Within PBEsol on r2SCAN geometries, substitutional Na on the W site in amorphous W50Si20N30 (avg. over sites) (remark: not checked against measurements; a learned potential made the glass; some hops differ from the host atom's; only 2 sites gave a value; sites were chosen for an easy hop of the host's atom) is found to have a binding energy to a neighbouring W vacancy (positive if they attract) of 0.44 eV. Within PBEsol on r2SCAN geometries, substitutional Al on the W site in amorphous W2N (avg. over sites) (remark: not checked against measurements; a learned potential made the glass; sites were chosen for an easy hop of the host's atom) is found to have a binding energy to a neighbouring W vacancy (positive if they attract) of -0.02 eV.